{"compound": "Hf2ZrTiO8", "space_group": "P-42m", "system": "-1% biaxial strain in the (001) plane", "method": "DFT-LDA", "lattice constant a [Å]": 4.936, "lattice constant c [Å]": 5.035, "density [g/cm³]": 8.448, "mean distance to the nearest neighbour [Å]": 1.968, "shortest distance from Ti to its first shell of neighbours [Å]": 1.849, "longest distance from Ti to its first shell of neighbours [Å]": 1.849}
{"compound": "NaBaIn3P4", "space_group": "P-43m", "method": "RPBE+D3", "volume [Å³ per atom]": 29.8}
{"compound": "ordered Mg0.375Zn0.625O", "space_group": "Pm", "system": "biaxially strained by +2% in the (001) plane, cell otherwise fixed", "method": "DFT (PBE)", "calculated band gap [eV]": 1.46}
{"compound": "TiMoC", "space_group": "P3m1", "method": "optB88-vdW", "volume [Å³ per atom]": 12.6}